Computed values

TiAg6Al (Pmm2, No. 25); LDA (remark: doubtful: it includes the strain energy of another functional's geometry); formation energy: -0.02 eV per atom
Li2N2C2SO (Pm, No. 6); rev-vdW-DF2; computed minimum direct band gap: 4.355 eV
Al2CoCu2 (I4/mmm, No. 139); r2SCAN; magnetization M: 0.12 Bohr magnetons per atom
K2NaUI6 (Fm-3m, No. 225); CAM-B3LYP (remark: doubtful: differences from other cells or methods may come from unequal k-meshes, smearings or other settings); computed band gap Eg: 5.41 eV